compound & space group & method & bulk modulus K [GPa] \\
\hline
Al$_2$Ti & P6/mmm & r2SCAN & 117 \\